(010) monoclinic ReLaO₄F₂ surface (P2₁/c, #14); r2SCAN+rVV10; surface energy: 0.53 J/m²
hexagonal AgLa₂PO₂ (P6₃/mmc, #194); DFT (r2SCAN); bulk modulus: 102 GPa
hexagonal AgIn₅Hf₂B₈O₂₄ (P6₃/m, #176); DFT (r2SCAN); energy of formation: -2.47 eV per atom
(201̄) monoclinic Al₈Fe₃ surface (C2/c, #15); DFT (r2SCAN); work function: 4.31 eV
NiGa2 (I4/mmm), neutral Ni vacancy, Ni-rich; DFT (r2SCAN); defect formation energy: 1.36 eV
monoclinic Si₁₅O₈N₁₄ (Pc, #7); DFT (r2SCAN); energy of formation: -1.82 eV per atom
trigonal Sc₂BiO₃F₃ (P31m, #157); r2SCAN+rVV10; density: 5.29 g/cm³; energy above competing phases: 55 meV/atom; cohesive energy: 5.83 eV/atom
tetragonal Al₈Cu₄Th (I4/mmm, #139); DFT (r2SCAN); shear modulus: 62 GPa; Young's modulus: 158 GPa